| compound | space group | theory | cell volume per atom [Å³ per atom] |
|---|---|---|---|
| BaAuO₂ | C2/m, no. 12 | r2SCAN meta-GGA | 18.1 |